PBE predicts that vanadium on the tin site in HfSnO<sub>4</sub> (P-4m2) (1 out of 4) has a total magnetic moment per cell of 0.972 μB and a largest local magnetic moment (spin contribution) of 0.849 μB.